Calculated properties

| compound | symmetry | method | shear elastic modulus [GPa] | modulus of elasticity [GPa] |
|---|---|---|---|---|
| hexagonal Sc2MoFe3 | P63/mmc | DFT (r2SCAN) | 45 | 119 |
| tetragonal TiFe4ZnSi2 | P4/mmm | DFT (r2SCAN) | 115 | 277 |
| orthorhombic MgGeP2 | Pna21 | DFT (r2SCAN) | 35 | 89 |
| tetragonal AgMgCdInTe4 | I-4 | r²SCAN+rVV10 | 13 | 36 |
| Cs2S2 | Immm | r²SCAN+rVV10 | 3 | 7 |
| Ag3Sn2Te5 | R-3m | r²SCAN+rVV10 | 21 | 56 |
| cubic Ti2VGa | F-43m | DFT (r2SCAN) | 35 | 95 |
| cubic Mn3RhB | Pm-3m | DFT (r2SCAN) | 50 | 130 |